DFT results

At the PBE+D3 level, β-Si3N4 (initial structure: P63) (remark: doubtful: it includes the strain energy of another functional's geometry) shows an energy relative to the P31c phase of -2.64 meV/atom.